First-principles data

r²SCAN+rVV10 run on LiGa(BO3)(OH)·H2O [Cc] finished: energy above the convex hull = 32 meV atom⁻¹, E_coh per atom = 4.79 eV/atom, theoretical density = 2.44 g/cm³
r²SCAN+U run on Ca3W2Si3O12 [Ia-3d] finished: electric field gradient (EFG) Vzz at silicon nuclei = -1.54 ×10²¹ V/m², EFG asymmetry parameter η at the Si site = 0.00, electric field gradient (EFG) Vzz at oxygen nuclei = 6.61 ×10²¹ V/m², EFG asymmetry parameter η at the O site = 0.54, O NQCC (absolute value) = 4.09 MHz, highest pure quadrupole resonance frequency of oxygen = 1.17 MHz
r2SCAN run on YMgCu2Ga2 [P-3m1] finished: plasma frequency = 5.68 eV, square root of the mean-square Fermi velocity = 6.82 ×10⁵ m/s, ρ0λ product = 10.8 ×10⁻¹⁶ Ω m², lowest plasma frequency ωp = 4.73 eV, ωp,max = 6.09 eV, ρλ product along the best axis = 9.64 ×10⁻¹⁶ Ω m²
r2SCAN run on monoclinic Sc6CSe5 [C2/m, No. 12] finished: Sc 3d electron count per atom (filled states) = 1.9, centroid of the occupied Sc 3d PDOS (EF = 0) = -3.18 eV, C 2p electron count per atom (filled states) = 3.5, centroid of the occupied C 2p PDOS (EF = 0) = -3.01 eV, Se 4p electron count per atom (filled states) = 4.8, centroid of the occupied Se 4p PDOS (EF = 0) = -4.80 eV
r²SCAN+rVV10 shifted to the HSE06 gap run on monoclinic NbAuS3 [P21/m, No. 11] finished: long-wavelength limit of the optical refractive index n∞ = 3.74, optical permittivity ε_opt = 14.0, n(589 nm) = 3.74, long-wavelength refractive-index anisotropy = 1.194, double refraction for 589 nm light = 0.681, optical absorption edge at 1 μm⁻¹ (direct transitions only) = 0.71 eV
r2SCAN run on trigonal PuAcLiO6 [P312, No. 149] finished: electric field gradient (EFG) Vzz at lithium nuclei = -0.028 ×10²¹ V/m², EFG asymmetry parameter η at the Li site = 0.00, Li NQCC (absolute value) = 0.027 MHz, highest pure quadrupole resonance frequency of lithium = 0.013 MHz, electric field gradient (EFG) Vzz at actinium nuclei = -16.7 ×10²¹ V/m², EFG asymmetry parameter η at the Ac site = 0.00
r2SCAN run on tetragonal In3ZnCa [I4mm, No. 107] finished: bulk modulus K = 50 GPa
r2SCAN run on tetragonal AuIr2Ti2 [P4/mbm, No. 127] finished: bulk modulus K = 209 GPa
r2SCAN run on Sc4Rh3 [R-3m] finished: real part of the relative permittivity at 633 nm = -3.5, optical dielectric constant (imaginary part, 633 nm) = 16
r²SCAN+rVV10 run on monoclinic ZrBr2Cl6 [C2/c, No. 15] finished: electron density-of-states effective mass = 7.5 m0, electron effective density of states (Nc) at 300 K = 5.1e+20 per cm³, energy separation to the next conduction band = 0.00 eV, hole effective mass mh* = 4.7 m0, density of states effective mass of holes = 4.7 m0, VB effective density of states at 300 K = 2.5e+20 per cm³
r2SCAN run on hexagonal In2TlMg3La3 [P-62m, No. 189] finished: plasma frequency = 1.00 eV, square root of the mean-square Fermi velocity = 2.98 ×10⁵ m/s, ρ0λ product = 159 ×10⁻¹⁶ Ω m², lowest plasma frequency ωp = 0.73 eV, ωp,max = 1.39 eV, ρλ product along the best axis = 89.0 ×10⁻¹⁶ Ω m²
r2SCAN run on trigonal InBaSiH [P3m1, No. 156] finished: energy above the convex hull = 12 meV atom⁻¹, E_coh per atom = 3.33 eV/atom, theoretical density = 4.98 g/cm³
r²SCAN+U run on Ba3CoSb2O9 [P-3m1] finished: electric field gradient (EFG) Vzz at cobalt nuclei = 8.70 ×10²¹ V/m², EFG asymmetry parameter η at the Co site = 0.00, Co NQCC (absolute value) = 88.3 MHz, highest pure quadrupole resonance frequency of cobalt = 18.9 MHz, electric field gradient (EFG) Vzz at antimony nuclei = 5.02 ×10²¹ V/m², EFG asymmetry parameter η at the Sb site = 0.03
r²SCAN+U shifted to the HSE06 gap run on Ba2CuZnMn2F14 [C2/c] finished: n(589 nm) at 30° from c = 1.58, n (E ∥ b, λ = 589 nm) = 1.61, RI at 589 nm (vibration direction 33° from a) = 1.61
r2SCAN run on triclinic AgSrF6 [P-1, No. 2] finished: average Bader volume of Ag = 11.0 Å³, average Bader volume of Sr = 16.5 Å³, average Bader volume of F = 12.8 Å³
r2SCAN run on tetragonal ZnFr3H5 [I4/mcm, No. 140] finished: effective mass of electrons in the (001) plane = 0.96 m0, electron effective mass along the c axis = 0.55 m0
r²SCAN+U+rVV10 run on monoclinic PuCu2K3Cl9 [C2/m, No. 12] finished: electric field gradient (EFG) Vzz at copper nuclei = -4.40 ×10²¹ V/m², EFG asymmetry parameter η at the Cu site = 0.06, Cu NQCC (absolute value) = 23.4 MHz, highest pure quadrupole resonance frequency of copper = 11.7 MHz
r2SCAN run on tetragonal Sc5Si2Sb [I4/mcm, No. 140] finished: E_f = -0.84 eV/atom
r2SCAN run on orthorhombic GdSeO3Cl [Pnma, No. 62] finished: net magnetic moment μ = 0.00 μB per atom
r²SCAN+rVV10 run on rhombohedral Y3LaSr3Te8 [R-3m, No. 166] finished: hyperbolic bandwidth = 0.05 eV, average interband ε₂ between 800 and 2500 nm = 0.81
r2SCAN run on rock-salt GdS finished: real part of the relative permittivity at 633 nm = -9.6, optical dielectric constant (imaginary part, 633 nm) = 5.3
r²SCAN+U+rVV10 run on Rb2NiHCl6 [C2/m] finished: hole mass 12° off the ab-plane normal = 2.8 m0, hole effective mass along [010] = 3.3 m0, hole effective mass at 12 degrees from the crystallographic a direction = 6.0 m0
r²SCAN shifted to the HSE06 gap run on trigonal CuPuSbH [P3m1, No. 156] finished: calculated onset–gap separation (E_onset − E_gap) = 0.51 eV, optical absorption edge at 10 μm⁻¹ (direct transitions only) = 1.08 eV, α_dir(589 nm) = 34 per μm, limiting efficiency of a 0.5-micrometre-thick solar cell based on the direct absorption spectrum = 10.4 %
r2SCAN run on orthorhombic Al3ZnCa4 [Pmm2, No. 25] finished: imaginary dielectric function ε2 (interband only) at 3 eV = 5.5, imaginary dielectric function ε2 (interband only) at 5 eV = 5.0